- LiPt7 in #225: GGA-PBE DOS within ~0.2 eV of EF 1.170 states/eV per atom
- β-Li3Sb: LDA CBM effective mass 0.38 mₑ
- NiZr2 in #140: GGA-PBEsol phonon contribution to the basal-plane electrical resistivity at 300 K 63.02 micro-ohm cm, c-axis electron-phonon resistivity at 300 K 72.25 micro-ohm cm, electron-phonon coupling constant λ 0.727, 300 K electron mean free path 2.305 nm
- wurtzite CSi, ε_biax = +3% in the (0001) plane: GGA-PBEsol C33 488.3 GPa, C44 148.4 GPa, energy difference ΔE with respect to the unstrained lattice 32.23 meV/atom, mean in-plane stress σ∥ (positive = tensile) 15.97 GPa, Poisson's ratio (Voigt–Reuss–Hill average) 0.133, polycrystalline P-wave velocity 11.58 km/s [expt.: unstrained CSi (phase not stated): Poisson's ratio = 0.16 (ceramic, hot-pressed), longitudinal speed of sound = 11.94 km/s (ceramic, sintered, 3.16 g/cm3)]
- PtTe in #187: PBE+SOC DOS within ~0.2 eV of EF 0.574 states/eV per atom, average Fermi velocity 4.753 10⁵ m/s
- zinc-blende CdTe in #216: PBEsol on HSE06 bands with spin–orbit coupling μn (directional avg., T = 300 K) 1283 cm2/V·s, directionally averaged hole mobility at 300 K 101.4 cm2/V·s [expt.: electron mobility = 1050 cm²/(V s) (zincblende, 300 K, high purity), hole mobility = 100 cm²/(V s) (zinc blende, approximate)]
- L10 AuCu: r²SCAN basal-plane ρλ 7.526 10⁻¹⁶ Ω m², ρλ product along [001] 8.778 10⁻¹⁶ Ω m²
- NaCl-type InTe, under an applied pressure of 1.5 GPa: WC+SOC DOS within ~0.2 eV of EF 0.454 states/eV per atom, average Fermi velocity 10.17 10⁵ m/s